Calculated properties

Ag2Al2Te3Se (C2)
functional: r2SCAN+rVV10
Te 5p-band center vs. VBM (occupied states): -2.55 eV
4p orbital population per Se atom (occupied states): 4.7
Se 4p-band center vs. VBM (occupied states): -3.26 eV

Cs2LaCuCl6 (No. 225)
functional: r2SCAN+rVV10
Cu 3d-band center vs. VBM (occupied states): -0.52 eV
3p orbital population per Cl atom (occupied states): 5.5
Cl 3p-band center vs. VBM (occupied states): -3.92 eV

CuAlTeS (No. 24)
functional: DFT-r2SCAN
Te 5p-band center vs. VBM (occupied states): -3.06 eV
3p orbital population per S atom (occupied states): 4.8
S 3p-band center vs. VBM (occupied states): -4.41 eV

KAg2PuCl6 (R-3)
functional: r2SCAN+U
Pu 5f-band center vs. VBM (occupied states): -0.63 eV
3p orbital population per Cl atom (occupied states): 5.5
Cl 3p-band center vs. VBM (occupied states): -2.94 eV